Simulation summary

When a neutral Al vacancy (3-fold site) in Ba4CaAl5Sn (P-6m2) (33-atom cell) is calculated with r²SCAN, the average outward displacement of the defect's nearest neighbors is -0.055 Å and the maximum change in position of a host atom is 0.218 Å.
We ran HSE on a neutral Sb vacancy (site 2 of 5) in In6AsSb5 (C2) (36-atom cell) and found that its calculated highest occupied to lowest unoccupied eigenvalue gap is 0.000 eV.
We ran optB88-vdW on the point defect Br_S (site 3 of 3) in In2Sb2S3Te3 (R3m, #160) (substitution level 1/12) (remark: doubtful: it includes the strain energy of another functional's geometry) and found that its ΔE_sub is -0.19 eV.
When a (001)-oriented slab of Mo (roughly 8 angstroms thick) is calculated with HSE, the density of states within about 0.2 eV of the Fermi energy is 0.613 states/eV per atom.
We ran HISS on the point defect V_Zn (q = 0) in a sheet of PbZnTe2 (supercell size: 36 atoms) (remark: doubtful) and found that its total spin moment per cell is 0.000 Bohr magnetons.
We ran r2SCAN+D3(BJ)-ATM on the point defect Ir_Lu in fergusonite LuTaO4 (C2/c, #15) (substitution level 1/4) and found that its ΔE_sub is 10.65 eV.
When a (100)-oriented surface of Sc2In2GaN5 (C2/m, #12) (slab thickness = 18.4 Å) is calculated with r²SCAN, the average nearest-neighbor distance ⟨dNN⟩ is 2.167 Å, the film thickness measured between the outermost atomic centers is 17.41 Å and the shortest nearest-neighbor distance is 1.888 Å.
When the point defect Ag_Cu in LaCu3O4 (Pm-3n, #223) (substitution level 1/12) is calculated with r²SCAN, the density of states within about 0.4 eV of the Fermi energy is 0.378 states/eV per atom.